{"compound": "M-phase (P21/c) HfO2 (001) film with 6 layers of metal ions and vacuum on both sides", "system": "2×1 cell, bare, doped with 1 Al for Hf and 1 interstitial H per 53 Å² cell, dopants in the middle layers", "method": "r2SCAN+rVV10", "remark": "not checked against measurements", "mean effective coordination number of Al": 5.6, "mean bond length of Al [Å]": 1.934, "mean Bader charge of Al [e]": 2.52, "shortest distance from Al to H [Å]": 2.30, "mean change in the bond vectors far from the dopants [Å]": 0.02}